fluorite TiO2 [Fm-3m] by DFT (PBEsol) => E_f -2.91 eV/atom; vs measured: TiO2 (phase not stated): formation enthalpy = -944.7 kJ/mol, or -3.264 eV/atom (298 K)
hexagonal manganese monotelluride by RPBE => E_f -0.24 eV/atom; vs measured: formation enthalpy = -26.6 kcal/mol (298 K, calorimetry)
tetragonal K₂TaNbO₆ [P4/mmm] by DFT (PBEsol) => E_f -2.70 eV/atom
FePt3B2 [Fmm2] by DFT-LDA (remark: doubtful: it includes the strain energy of another functional's geometry) => E_f 0.02 eV/atom
orthorhombic Zr₄GeO₁₀ [Immm] by SevenNet-l3i5 (machine-learned potential) => E_f -2.80 eV/atom
hexagonal WMoTe₄ [P6̄m2] by DFT-LDA => E_f -0.22 eV/atom
rhombohedral NiFe [R3̄m] by SCAN (remark: doubtful: it includes the strain energy of another functional's geometry) => E_f -0.03 eV/atom
cubic magnesium monoxide (MgO) [F4̄3m] by DFT-LDA => E_f -2.88 eV/atom; vs measured: MgO (periclase, Fm-3m): formation enthalpy = -601.2 kJ/mol (298 K)
trigonal GaAl₅N₅P [P3m1] by PET-OMAD-S (machine-learned potential) => E_f -1.13 eV/atom
orthorhombic MgZnSn₄O₁₀ [Amm2] by r2SCAN meta-GGA => E_f -1.94 eV/atom
orthorhombic HfTi₇Si₈ [Pmmm] by DFT (PBEsol) => E_f -0.60 eV/atom
GeSnSeTe [P-6m2] by r²SCAN+rVV10 => E_f -0.13 eV/atom
tetragonal SrPd₂BiP [I4mm] by DFT-LDA (remark: doubtful: it includes the strain energy of another functional's geometry) => E_f -0.68 eV/atom
CuAu-ordered GaAlN₂ by PW91 => E_f -0.91 eV/atom
tetragonal Hg₂TeS [P4/mmm] by MACE-MPA-0 (machine-learned potential) (remark: doubtful: it relaxed to a cell whose proportions differ from the given one's by over 8%) => E_f 0.32 eV/atom
orthorhombic NaScHf₂O₆ [Pmm2] by DFT (PBEsol) => E_f -3.18 eV/atom